{"formula": "Zr2NbTe4", "sg": "C2/m", "xc": "r²SCAN+rVV10", "density of states at the Fermi energy including spin-orbit interaction [per eV per atom]": 0.38}
{"formula": "Y2VMoSi2C", "sg": "No. 8", "xc": "DFT-r2SCAN", "intraband plasma frequency [eV]": 2.49, "r.m.s. Fermi speed [×10⁵ m/s]": 3.08, "λ × ρ_0 [×10⁻¹⁶ Ω m²]": 26.6, "smallest principal plasma frequency [eV]": 2.23, "Drude plasma energy (maximum over directions) [eV]": 2.63, "resistivity–mean free path product along the best axis [×10⁻¹⁶ Ω m²]": 24.5}